First-principles data

compound & space group & method & distance to the next valence band [eV] \\
\hline
RbGaBr3 & P21/c & r2SCAN+rVV10 & 0.00 \\